PuSBr in Pmmn was studied in r2SCAN+rVV10, where its electric field gradient (EFG) V_zz at sulfur nuclei equals 0.95 ×10²¹ V/m², its sulfur electric field gradient (EFG) asymmetry parameter equals 0.23, its unsigned quadrupole coupling constant (QCC) of S equals 1.60 MHz, its highest ν_NQR(S) equals 0.805 MHz, its electric field gradient (EFG) V_zz at bromine nuclei equals -8.32 ×10²¹ V/m² and its bromine electric field gradient (EFG) asymmetry parameter equals 0.16.

Within r2SCAN+U, the nickel vanadium fluoride NiVF6 in P-1 is found to have an electric field gradient (EFG) V_zz at nickel nuclei of -1.72 ×10²¹ V/m², a nickel electric field gradient (EFG) asymmetry parameter of 0.37, an unsigned quadrupole coupling constant (QCC) of Ni of 6.73 MHz, a highest ν_NQR(Ni) of 3.44 MHz, an electric field gradient (EFG) V_zz at vanadium nuclei of 11.0 ×10²¹ V/m² and a vanadium electric field gradient (EFG) asymmetry parameter of 0.08.

Within r2SCAN+rVV10, the lithium lead neptunium bromide LiPbNpBr6 in P-31c is found to have a VB effective density of states at 300 K of 7.2e+20 cm^-3, a spacing between the uppermost valence band and the next one of like spin of 0.00 eV and an energy distance to the opposite-spin VBM of 1.49 eV.

Within r2SCAN+rVV10, Hf3CBi2 in Immm is found to have a hafnium 5d occupation number per atom of 3.0, a band center ε_5d − E_F of occupied Hf states of -2.86 eV, a carbon 2p occupation number per atom of 3.3, a band center ε_2p − E_F of occupied C states of -4.24 eV, a bismuth 6s occupation number per atom of 1.8 and a band center ε_6s − E_F of occupied Bi states of -11.09 eV.

Within r2SCAN+rVV10, I2Pb4Te3 in C2/m is found to have an average volume per atom of 38 Å^3/atom.

Within r2SCAN shifted to the HSE06 gap, the strontium ytterbium oxide SrYb2O4 in Pnma is found to have a refractive index along the a axis at 589 nm of 1.84, a refractive index n_b at 589 nm of 1.87 and a refractive index n_c at 589 nm of 1.87.

Within r²SCAN, YRh2Au intermetallic in P4/mmm is found to have a color coordinate L* of 75, a CIE a* of 3, a CIELAB yellow-blue coordinate b* of -4 and a C*_ab of 5.

La3Cu2Ag intermetallic in P4/mmm was studied in r²SCAN, where its hyperbolic bandwidth equals 0.00 eV and its average imaginary part of the interband relative permittivity (800–2500 nm) equals 23.

Within r2SCAN+U shifted to the HSE06 gap, Ac3AgCo2O9 in Cc is found to have a calculated offset of the absorption onset above the band gap of 0.09 eV, a threshold energy for direct absorption of 10 per micrometer of 2.00 eV, an absorption coefficient at 589 nm from direct transitions of 18 per μm and a limiting efficiency of a 0.5-micrometre-thick solar cell based on the direct absorption spectrum of 28.0 %.

Within r²SCAN, Zr2PdZn intermetallic in I4/mmm is found to have a calculated band-gap energy of 0.0 eV.

VMo4Al intermetallic in C2/m was studied in r²SCAN, where its unsigned quadrupole coupling constant (QCC) of Al equals 2.82 MHz and its highest ν_NQR(Al) equals 0.802 MHz.

Within HSE, Hg2Ni2OF6 in Fd-3m is found to have a size of the largest magnetic moment inside any nickel atomic sphere of 1.75 Bohr magnetons.

ScPd6Tl intermetallic in P4/mmm was studied in r²SCAN, where its average Bader volume of Sc equals 9.9 Å3, its average Bader volume of Pd equals 17.0 Å3 and its average Bader volume of Tl equals 17.2 Å3.

Within r²SCAN, Sc2FePd intermetallic in P4/mmm is found to have a calculated density of 6.13 g cm⁻³.

Within r²SCAN, ScZr3Al8 intermetallic in R3m is found to have an elastic shear modulus of 98.1 GPa, an E-modulus of 229 GPa, a Poisson ratio of 0.17, a calculated density of 4.19 g cm⁻³, a bulk modulus of elasticity of 115 GPa and a universal elastic anisotropy (A_U) of 0.01.

Within r2SCAN with spin–orbit coupling, YSc3Fe8 in R3m is found to have an anisotropy constant K of 0.081 MJ/m³, an E_MAE of 0.011 meV per magnetic atom, an anisotropy field of 0.23 T, a magnetic hardness parameter κ of 0.36, a BH_max limit of 121 kJ/m³ and a spin-only magnetisation of 0.90 T.